r2SCAN with semicore states predicts that an O atom (bonded to 1 In, 1 Ga and 2 Zn at 1.87 to 2.36 Å) in amorphous multicomponent oxide with In, Ga and Zn cations in a mole ratio of 2:2:1 (quenched, defect-free, sample ID 7) (remark: such values missed their lab check; a learned potential made the glass) has a C_Q(¹⁷O) of 2.09 MHz. DD-RSH-CAM predicts that hafnium-site indium in o-HfO2 (Pca2_1) (remark: this charge state isn't settled) has a nearest-neighbor In-O distance (charge state +1) of 2.03 Å, an off-center distance of the In dopant, charge state +1 of 0.29 Å, a nearest-neighbor In-O distance (charge state -1) of 2.08 Å, an off-center distance of the In dopant, charge state -1 of 0.05 Å, a nearest-neighbor In-O distance (charge state -3) of 2.14 Å and an off-center distance of the In dopant, charge state -3 of 0.20 Å. harmonic transition-state theory on optB88-vdW//rev-vdW-DF2 predicts that the reaction Ru(cymene)(chd)* → Ru(cyclo[C(C(CH3)2)CHCHC(CH3)CHCH])(chd)* + H* on Ru(0001) precovered with 3.8 NH per nm² (1.59 nm² cell, chd: 1,3-cyclohexadiene, cymene: p-cymene) (remark: the same calculation in rev-vdW-DF2 missed its lab check on clean surfaces' barriers; the barrier may be too high, as the path starts above the reactants' lowest state; may be too fast, as any rise to the separated fragments isn't counted) has a log10 of the forward rate coefficient in s⁻¹ at 200 °C of 5.7, a log10 of the forward rate coefficient in s⁻¹ at 300 °C of 7.0 and a log10 of the forward rate coefficient in s⁻¹ at 400 °C of 7.9. r2SCAN+rVV10 predicts that hexafluorobutadiene adsorbed on hydroxylated rutile SnO2(110), with 4.7 terminal OH and 4.7 bridging OH per nm² (associative (non-dissociative) adsorption at 0.78 nm⁻²) (remark: electrons probably enter the slab's conduction band, so it's sensitive to the cell and method; a lower structure may have been missed; a bond of the surface opens) has a total Bader charge summed over the adsorbate atoms, net of nuclear charge of 1.02 e and an adsorbate-induced shift of the vacuum level of -0.99 eV. a collision-limit estimate on ωB97M-V//PBE0-D3(BJ) with Lindemann falloff gives the gas-phase reaction Al(CH3)Cl2 → AlCl2 + CH3 (remark: not checked against measurements) a log10 of the upper limit to the rate constant in s⁻¹ at 300 °C in 100 Pa of N2 of -15.0. HSE06 ΔSCF on r2SCAN+rVV10 geometries predicts that fluorinated wurtzite ZnO(0001), with 5.6 bridging F per nm² (remark: its lab check passed, but had no case like this; the slab has an unscreened polarization field; its calibration, in a metal, may not carry over) has a BE(Zn 2p3/2) relative to E_vac for interior atoms ~5 Å beneath the surface (single-line experimental calibration) of 1026.78 eV. r2SCAN+rVV10 gives the N-on-O substitutional defect at the 180° ferroelectric domain wall parallel to (11-20) in R3c LiNbO3 (Y wall, defect charge -1, fractional position (0.625, 0.875, 0.25) in the non-polar parent's rhombohedral cell, areal density one defect per 82 Å²) (remark: not checked against measurements) a barrier to domain-wall motion in the defect-free reference, same wall area of 0.212 eV. B3LYP-D4/C-PCM with 12 explicit outer waters gives [Ni(C2H6NO)(H2O)4]⁺ dissolved in water (octahedral, triplet, ligand bound by 1 alcohol O and 1 amine N; ligand, in any protonation state: ethanolamine) (remark: a structure keeps a stray imaginary mode) a mean bond length from Ni to the ligand's alcohol O of 2.062 Å, a ⟨r(Ni–N_amine)⟩ of 2.082 Å, a d_avg(Ni–OH₂) of 2.139 Å, a number of hydrogen bonds donated to outer-sphere water molecules of 9 and a number of hydrogen bonds accepted from outer-sphere water molecules of 5. transition-state theory on HSE06-D3(BJ)//r2SCAN+rVV10 predicts that the reaction H2Se(g) → SeH* + H* (dissociative adsorption) at the two atoms of one dimer (bare Si and bare Si) on otherwise Cl-covered Si(001)-2×1 (2.36 nm² cell) (remark: r2SCAN+rVV10 missed its lab check on barriers) has a base-10 logarithm of the rate constant (s⁻¹) at 400 °C, with the adsorbed state as the initial state of 11.6, a base-10 logarithm of the rate constant (s⁻¹) at 600 °C, with the adsorbed state as the initial state of 11.8, a base-10 logarithm of the rate constant (s⁻¹) at 800 °C, with the adsorbed state as the initial state of 12.0 and a base-10 logarithm of the rate constant (s⁻¹) at 1000 °C, with the adsorbed state as the initial state of 12.1. optB88-vdW//PBE0-D3(BJ) predicts that the gas-phase reaction Hf(N(CH3)2)3Cp → Hf(CH3NCH2)(N(CH3)2)Cp + HN(CH3)2 (remark: not checked against measurements) has a ΔH_r(T = 298 K) of 222.3 kJ mol⁻¹. DFT-PBEsol predicts that Be-doped antipolar orthorhombic Pbca HfO2 with 6.25% Be on the cation sites and 3.12% charge-compensating O vacancies on the O sites (zero stress, one Hf30Be2O62 special quasirandom structure (SQS)) (remark: not checked against measurements) has a computed E_gap (counting any defect levels) of 4.0 eV. r2SCAN+rVV10 predicts that the removal of one surface atom as Al(g) on S-covered Al(110) at a coverage of 17.8 S atoms/nm², starting from the clean surface (in-plane supercell area: 0.90 nm2) (remark: not checked against measurements; a rebuilt layer, which a real surface needn't reach; an upper bound) has an E_rem, lowest value among the sites found, any ligands sourced from the surface of 4.50 eV. r2SCAN-D4//ωB97X-D3(BJ) predicts that the gas-phase DEA reaction SiH2ClBr + e⁻ → SiH2Br⁻ + Cl (remark: not checked against measurements) has a thermodynamic threshold energy at 0 K of 2.72 eV. DFT-r2SCAN predicts that the Σ83 (735)[11-2] symmetric tilt grain boundary in rock-salt MgO has a radius of the largest sphere that contains no nucleus of 2.16 Å. RPBE ΔSCF on r2SCAN+rVV10 geometries predicts that an O atom (in C5CrO5; bonded to C; one of 4 alike) of reacted Cr(CO)6 (split into C5CrO5 (on Al and Ni) and CO (on Ni)) on clean (110) surface of NiAl (areal coverage of 1.08 per square nanometer) (remark: not checked against measurements; other products may be lower) has a chemical shift of the oxygen 1s binding energy relative to oxygen bonded to carbon in Cr(CO)6 vapour, corrected by adding the work function of the adsorbate-free surface of -3.19 eV. LAK on r2SCAN geometries predicts that a Ga atom (bonded to 4 O; 3.67 Å from the defect) at an O vacancy holding one H (charge +1; as H on metal; the missing O was bonded to 2 In, 1 Ga and 1 Zn; nearest metals In at 2.1 Å, In at 2.2 Å, Ga at 2.2 Å, Zn at 2.6 Å and Zn at 3.6 Å) in amorphous In-Ga-Zn oxide (In:Ga:Zn = 1:3:2) (remark: such values missed their lab check; a learned potential made the glass) has a C_Q (e²qQ/h) of ⁷¹Ga of 11.0 MHz.